Q: What does r2SCAN give for triclinic Bi6GaNb3O18 (P1)?
A: The C44 is 50.7 GPa, the C55 is 59.5 GPa, the C66 is 43.8 GPa, the C14 is -6.1 GPa, the C15 is -5.4 GPa and the C16 is 4.8 GPa.

Task: estimate the r2SCAN result for tetragonal Sc3C4 (P4/mnc) (remark: metallic, and in good metals electrons carry most of the heat).
Answer: K/μ 1.56, v_l 8.58 km/s, transverse wave speed c_T 5.04 km/s, average sound speed v_avg 5.59 km/s, θ_D 725 K and amorphous limit of the lattice thermal conductivity 2.0 W/(m·K)

Q: What does r2SCAN+U give for orthorhombic Ba2YCu2CoO7 (Pmmm)?
A: The energy above the convex hull is 24 meV per atom and the crystal density is 6.30 g/cm3.

Q: What does r2SCAN give for hexagonal YHfPt4Ga2 (P-6m2)?
A: The avg. Im ε_inter for λ from 800 to 2500 nm is 31.

Q: What does r2SCAN give for triclinic Pt6Cu5 (P-1)?
A: The DOS at the Fermi level is 0.73 per eV per atom.

Task: estimate the r2SCAN result for Ca2BiInO6 (P21/c).
Answer: 5p orbital population per In atom (occupied states) 0.7, mean energy of the filled indium 5p states measured from the valence band edge -2.63 eV, 2p orbital population per O atom (occupied states) 5.1 and mean energy of the filled oxygen 2p states measured from the valence band edge -1.36 eV

Task: estimate the r2SCAN result for monoclinic CsNaPuO3 (P21/m).
Answer: cell volume per atom 20.1 Å³/atom

Task: estimate the r2SCAN+rVV10 shifted to the HSE06 gap result for tetragonal K2Ca2BiP (P4mm).
Answer: refractive index perpendicular to the c axis at 589 nm 2.94 and RI at 589 nm (along c) 3.07

Task: estimate the r2SCAN result for orthorhombic La3Ir3Ga (Cmcm).
Answer: average Bader charge of La 1.39 e, average Bader charge of Ir -1.46 e and average Bader charge of Ga 0.21 e

Q: What does r2SCAN give for triclinic SrOsF6 (P-1)?
A: The maximum spin moment within an atomic sphere is 0.99 μ_B.

Q: What does r2SCAN give for orthorhombic RaB2O4 (Pbcn)?
A: The average Bader volume per Ra atom is 28.8 Å3, the average Bader volume per B atom is 1.8 Å3 and the average Bader volume per O atom is 18.3 Å3.

Q: What does r2SCAN+rVV10 give for triclinic C16H10O10Zn2 (P-1)?
A: The m*_DOS,h is 5.2 m_0, the valence-band effective DOS at 300 K is 3e+20 cm⁻³ and the valence-band separation E_v1 − E_v2 is 0.46 eV.

Task: estimate the r2SCAN+rVV10 result for tetragonal La4GeSe3 (I4/mmm).
Answer: 5d orbital population per La atom (occupied states) 2.0, 4f orbital population per La atom (occupied states) 0.2, normalized first moment of the occupied La 4f projected density of states about E_F -2.24 eV, 4s orbital population per Ge atom (occupied states) 1.3, normalized first moment of the occupied Ge 4s projected density of states about E_F -7.84 eV and 4p orbital population per Ge atom (occupied states) 3.0

Task: estimate the r2SCAN+U result for monoclinic AgCo(SeO4)2 (C2/m).
Answer: electric field gradient V_zz at Se -0.47 ×10²¹ V/m² and selenium electric field gradient (EFG) asymmetry parameter 0.22

Task: estimate the r2SCAN result for monoclinic Mg3Au4Ga2 (C2/m).
Answer: 5d orbital population per Au atom (occupied states) 9.7, normalized first moment of the occupied Au 5d projected density of states about E_F -5.26 eV, 4s orbital population per Ga atom (occupied states) 1.4, normalized first moment of the occupied Ga 4s projected density of states about E_F -6.55 eV, 4p orbital population per Ga atom (occupied states) 2.6 and normalized first moment of the occupied Ga 4p projected density of states about E_F -3.62 eV

Q: What does r2SCAN+rVV10 give for ReTe2 (P-1)?
A: The m*_DOS,h is 1.5 m_0, the valence-band effective DOS at 300 K is 4.6e+19 cm⁻³ and the valence-band separation E_v1 − E_v2 is 0.28 eV.

Q: What does r2SCAN give for tetragonal NaBiCrMoO8 (I-4)?
A: The cell volume per atom is 12.9 Å³/atom.

Task: estimate the r2SCAN result for monoclinic MnPd8Cu2 (C2/m).
Answer: C46 3.5 GPa

Q: What does r2SCAN with spin–orbit coupling give for BaPtGeO6 (P312) (remark: may be wrong, to judge by measurements)?
A: The orbital moment of Pt for c-axis magnetisation is 0.085 μ_B, the orbital moment of O for c-axis magnetisation is 0.015 μ_B, the m_orb(Pt) for M ∥ [1 −1 0] is 0.116 μ_B and the m_orb(O) for M ∥ [1 −1 0] is 0.015 μ_B.

Task: estimate the r2SCAN result for tetragonal Ca2PdAu3Ga4 (P-4m2) (remark: metallic, and in good metals electrons carry most of the heat).
Answer: K/μ 3.60, v_l 3.67 km/s, transverse wave speed c_T 1.65 km/s, average sound speed v_avg 1.86 km/s, θ_D 205 K and amorphous limit of the lattice thermal conductivity 0.53 W/(m·K)

Task: estimate the r2SCAN result for the 121Sb Mössbauer spectrum of Sc11Sb3O24 (P1).
Answer: mean IS (vs. InSb) 8.02 mm/s

Task: estimate the r2SCAN+rVV10 result for monoclinic CaZrI6 (C2/c).
Answer: cell volume per atom 41.0 Å³/atom

Q: What does r2SCAN shifted to the HSE06 gap give for triclinic InV6Se8 (P-1)?
A: The calculated optical absorption onset relative to E_g is 0.14 eV, the direct absorption edge (α = 10 μm⁻¹) is 1.35 eV, the 589 nm absorption coefficient due to k-conserving transitions is 26 per μm and the maximum theoretical PV efficiency for a 0.5-micrometer-thick absorber (direct absorption only) is 25.5 %.

Q: What does r2SCAN give for YMgNiCu (F-43m)?
A: The average Bader charge of Y is 1.52 e, the average Bader charge of Mg is 1.50 e, the average Bader charge of Ni is -1.62 e and the average Bader charge of Cu is -1.41 e.

Q: What does r2SCAN+U give for monoclinic Li2SrNpCl8 (P2/m)?
A: The average Bader volume per Li atom is 4.0 Å3, the average Bader volume per Sr atom is 19.4 Å3, the average Bader volume per Np atom is 18.5 Å3 and the average Bader volume per Cl atom is 35.1 Å3.

Task: estimate the r2SCAN result for monoclinic Cu2GeS3.
Answer: conduction-band effective mass 0.16 m_0

Q: What does r2SCAN give for NiIr2Pd (R-3m)?
A: The L* value is 89, the CIE 1976 a* coordinate is 2, the b* is 3 and the colour coordinate C* (CIELAB) is 4.

Task: estimate the r2SCAN result for orthorhombic V3RuRh4 (Amm2).
Answer: C44 98.7 GPa, C55 76.4 GPa and C66 107 GPa

Task: estimate the r2SCAN result for monoclinic SrCu2In2 (C2/m).
Answer: average Bader charge of Sr 1.38 e, average Bader charge of Cu -0.52 e and average Bader charge of In -0.17 e

Q: What does r2SCAN+rVV10 give for trigonal Mn2RhTe6 (P-31m)?
A: The magnetization M is 0.00 μB/atom.

Task: estimate the r2SCAN shifted to the HSE06 gap result for trigonal NaAgPtF6 (P-31c).
Answer: refractive index perpendicular to the c axis at 589 nm 1.78 and RI at 589 nm (along c) 1.77

Q: What does r2SCAN give for RhV3S6 (P-1)?
A: The K/μ is 1.40, the v_l is 5.96 km/s, the transverse wave speed c_T is 3.60 km/s, the average sound speed v_avg is 3.98 km/s, the θ_D is 464 K and the amorphous limit of the lattice thermal conductivity is 1.1 W/(m·K).